Calculations on the (11-20) surface of BeGaAsTe [R3m] with r2SCAN meta-GGA yield a surface energy per unit area of 0.60 J/m^2.
With r2SCAN meta-GGA, we obtain for a (11-22) slab of hexagonal Zn3CuMg2 [P6_3/mmc, #194] a surface energy per unit area of 1.26 J/m^2.
Calculations on tetragonal Zn2MgAs2 [P4_2/nmc, #137] with r2SCAN meta-GGA yield a total magnetic moment per atom of 0.00 μ_B/atom.
Calculations on orthorhombic Sn2Ti5FeO16 [Pmmm, #47] with r2SCAN+U yield a mass per unit volume of 5.03 g/cc and a decomposition energy (negative if stable) of 60 meV/atom.
With r2SCAN meta-GGA, we obtain for a dilute Cu solute in Ti5V2B6C3 [Cmmm] a solution energy of Cu of 1.36 eV, an E_sol(Cu) at the solubility limit of 1.36 eV, a relaxation volume of the Cu solute of 0.0 Å3 and a heat of solution at saturation minus that from the element of 0.00 eV.
With r2SCAN meta-GGA, we obtain for orthorhombic ZrBe4N4 [Cmcm, #63] a V/N of 8.3 Å3/atom.
Calculations on a (100) slab of monoclinic Nb3Te2Br4 [C2/m, #12] with r2SCAN+D4 yield a VBM depth below vacuum of 4.84 eV.
Calculations on the (113) surface of Lu8O11 [P-1] with r2SCAN meta-GGA yield a surface energy per unit area of 1.09 J/m^2.
With r2SCAN meta-GGA, we obtain for a (213) slab of tetragonal InAuPd2 [I4/mmm, #139] a work function of 4.62 eV.
Calculations on tetragonal ordered Mg0.2Zn0.8Te [I-4, #82] with r2SCAN+rVV10 yield a mass per unit volume of 5.27 g/cc, a decomposition energy (negative if stable) of 10 meV/atom and an E_coh of 2.73 eV/atom.
Calculations on a (310) slab of cubic Mn5As4 [P-43m, #215] with r2SCAN meta-GGA yield a work function of 4.95 eV.
Calculations on a (11-22) slab of hexagonal InNi2Sb [P-6m2, #187] with r2SCAN meta-GGA (remark: on (11−22), next to Ni) yield a r2SCAN activation energy for H2 dissociation from the gas phase of 0.04 eV, a r²SCAN barrier height ΔE‡ for dissociating adsorbed H2 of 0.17 eV, a TS energy for H2 bond scission calculated with the r2SCAN meta-GGA of -0.19 eV and a r2SCAN energy of H2 fragments coadsorbed on neighboring sites of -0.19 eV.